First-principles data

Compound  Space group  System  Method  Remark  Result
FeCuIr4Se8  F-43m  -  GGA-PBE  not the ground state  unit-cell edge length a 10.45 Å; D_calc 8.838 g/cm³; mean distance to the closest neighbouring atom 2.465 Å; shortest Se–X distance (X in the first shell) 2.443 Å; distance from selenium to the furthest atom in its first coordination sphere 2.522 Å
KCoZn3F9  Cc  -  PBE+U  -  unit-cell edge length a 12.36 Å; b-axis lattice constant 7.166 Å; lattice parameter c 11.44 Å; interaxial angle β in the conventional cell 90.50 degrees
TaWC2  R-3m  under uniaxial strain of +1.2% in the [1-100] direction  GGA-PBE  -  unit-cell edge length a 3.161 Å; lattice parameter c 15.25 Å; D_calc 14.79 g/cm³; mean distance to the closest neighbouring atom 2.210 Å; shortest Ta–X distance (X in the first shell) 2.225 Å; distance from tantalum to the furthest atom in its first coordination sphere 2.236 Å
ordered Hf0.5Zr0.5O2  Cmmm  (001) plane strained biaxially by +3%  GGA-PBEsol  -  unit-cell edge length a 7.032 Å; b-axis lattice constant 7.047 Å; lattice parameter c 3.165 Å; D_calc 7.066 g/cm³; mean distance to the closest neighbouring atom 2.094 Å; shortest Hf–X distance (X in the first shell) 2.087 Å
Ti2MoVSi4  Pmm2  (010) plane strained biaxially by +1.5%  GGA-PBE  -  unit-cell edge length a 2.982 Å; b-axis lattice constant 7.931 Å; lattice parameter c 4.999 Å; D_calc 4.985 g/cm³; mean distance to the closest neighbouring atom 2.576 Å; shortest Ti–X distance (X in the first shell) 2.649 Å
In4P2AsSb  Pmm2  under uniaxial strain of +2.25% in the [010] direction  GGA-PBE  -  unit-cell edge length a 4.474 Å; b-axis lattice constant 4.371 Å; lattice parameter c 12.22 Å; D_calc 4.988 g/cm³; mean distance to the closest neighbouring atom 2.660 Å; shortest Sb–X distance (X in the first shell) 2.817 Å
Au2In3Sb  R3m  +1% biaxial strain in the (0001) plane  GGA-PBEsol  -  unit-cell edge length a 4.681 Å; lattice parameter c 22.89 Å; D_calc 9.866 g/cm³; mean distance to the closest neighbouring atom 2.828 Å; shortest Au–X distance (X in the first shell) 2.796 Å; distance from gold to the furthest atom in its first coordination sphere 2.949 Å
SiCO4  C2221  -  GGA-PBE  -  unit-cell edge length a 6.339 Å; b-axis lattice constant 6.341 Å; lattice parameter c 6.310 Å; D_calc 2.726 g/cm³; mean distance to the closest neighbouring atom 1.434 Å; shortest C–X distance (X in the first shell) 1.389 Å
NiAl2  P21/m  -  GGA-PBE  -  unit-cell edge length a 4.464 Å; b-axis lattice constant 2.805 Å; lattice parameter c 6.580 Å; D_calc 4.545 g/cm³; mean distance to the closest neighbouring atom 2.501 Å; interaxial angle β in the conventional cell 92.54 degrees
ordered Sn0.5Ge0.25Si0.25  P-4m2  at 4.5 gigapascals  GGA-PBEsol  -  unit-cell edge length a 4.187 Å; lattice parameter c 5.904 Å; D_calc 5.424 g/cm³; mean distance to the closest neighbouring atom 2.554 Å; shortest Sn–X distance (X in the first shell) 2.547 Å; distance from tin to the furthest atom in its first coordination sphere 2.577 Å
Ge2Ga2Te5  P-3m1  -  rev-vdW-DF2  -  unit-cell edge length a 4.131 Å; lattice parameter c 16.51 Å; D_calc 6.281 g/cm³; mean distance to the closest neighbouring atom 2.843 Å; shortest Ge–X distance (X in the first shell) 2.903 Å; distance from germanium to the furthest atom in its first coordination sphere 2.975 Å
Ba2CuS3  P-6  -  GGA-PBE  -  unit-cell edge length a 7.252 Å; lattice parameter c 4.685 Å; D_calc 3.380 g/cm³; mean distance to the closest neighbouring atom 2.505 Å